Simulation summary

When SnSc2Se2Te2 (space group Imm2) is calculated with PET-MAD-S 1.6 (machine-learned potential), the average volume per atom is 28.3 Å³ per atom.
When B19 MoRh (+2.4% [100] uniaxial strain) is calculated with PBEsol, the average volume per atom is 14.5 Å³ per atom.
We ran HSE06 on Sn3Cd3Se5Te (space group P4mm) (remark: doubtful: it includes the strain energy of another functional's geometry) and found that its enthalpy of formation is -0.45 eV per atom.
We ran r2SCAN on Ag3NbSeTe3 (space group R3m) and found that its elastic stiffness constant C13 is 15.63 GPa, its elastic stiffness constant C33 is 35.45 GPa, its elastic stiffness constant C44 is 13.57 GPa, its isotropic Poisson ratio (VRH) is 0.280, its longitudinal sound speed in the polycrystalline material is 2.548 km s⁻¹ and its v_t (polycrystal) is 1.408 km s⁻¹.
We ran PBEsol+DMFT on Ir5Co7 (space group P3m1) (remark: not the ground state) and found that its largest screened d-shell local moment in the paramagnetic phase is 0.879 μB, its max. instantaneous d moment is 1.649 μB and its QP mass enhancement is 2.018.
When MnFeCoNi (space group I-4m2) (pressurized to 12 GPa) is calculated with LDA, the net magnetic moment μ is 0.66 μ_B/atom. Experiment gives MnFeCoNi (fcc, Fm-3m) at ambient pressure a saturation moment per atom of 0.19 μB (as-cast, not at 0 K).
We ran MACE-MPA-0 (machine-learned potential) on MnCo3 (space group P4/mmm) and found that its incompressibility is 170 GPa.
When NdAuAl (space group P-62m) is calculated with PET-OMat-S (machine-learned potential), the incompressibility is 81 GPa.